| Compound | Case | Method | Remark | ΔEB(Zn 2p3/2) relative to the substrate line [eV] |
|---|---|---|---|---|
| hydroxylated wurtzite ZnO(0001) surface with 5.6 OH per nm² in bridge sites | surface Zn atom (bonded to 3 O; 1.5 Å below the adsorbate-free surface's top heavy atom) beside reacted AlMe2Cl (split into C2H6Al (on O) and Cl (on Zn)), surface concentration Γ = 0.92 nm⁻² | HSE06 ΔSCF on r2SCAN+rVV10 geometries | its lab check passed, but had no case like this; the slab has an unscreened polarization field; the slab's own field lowers the top's lines by roughly 0.2 eV against the substrate's; other products may be lower | 0.83 |
| non-crystalline InGaZnO4 carrying 6.9 OH per nm² of surface | surface Zn atom (bonded to 5 O; 2.5 Å below the adsorbate-free surface's top heavy atom) beside reacted AlMe3 (split into C2H6Al (on O) and CH3 (on Ga)), surface concentration Γ = 0.86 nm⁻² | HSE06 ΔSCF on r2SCAN+rVV10 geometries | its lab check passed, but had no case like this; one small patch, and a learned potential made the glass; the surface is metastable, as it has a lower form; other products may be lower | 0.07 |